Si$_4$C (Cm) (+1% biaxial strain in the (0001) plane) was studied in r²SCAN, where its volume equals 16.2 Å³/atom.